crystal & space group & case & method & remark & result \\
\hline
high-temperature barium metasilicate & - & vacancy on the Si sublattice & hybrid DFT (HSE06) & - & transition level above valence band (-1/-2) 3.40 eV; transition level below conduction band (-1/-2) 2.99 eV; transition level above valence band (-2/-4) 4.26 eV; transition level below conduction band (-2/-4) 2.13 eV \\
HfSiO4 & I41/amd & W on Si's site & DD-RSH-CAM & - & transition level above valence band (-3/-4) 7.29 eV; transition level below conduction band (-3/-4) 1.63 eV \\
alpha-aluminium oxide & - & complex formed by a Ge-for-Al substitution and a Hf-for-Al substitution & PBE0 & - & transition level above valence band (+2/0) 5.09 eV; transition level above valence band (0/-1) 7.15 eV; transition level above valence band (-1/-2) 7.30 eV \\
carbon (C) & Fd-3m & Be–vacancy pair & hybrid DFT (HSE06) & Be_C–v_C(-3) may not be converged & transition level above valence band (-2/-3) 4.91 eV; transition level below conduction band (-2/-3) 0.40 eV \\